DFT results

| formula | symmetry | system | functional | GGA-PBEsol atomic volume [Å^3/atom] | E$_{f}$ (PBEsol) [eV/atom] | highest PBEsol on-site magnetic moment [Bohr magnetons] |
|---|---|---|---|---|---|---|
| VSe$_{5}$ | Cmcm | compare: elements | GGA-PBEsol | 23.63 | -0.362 | 0.89 |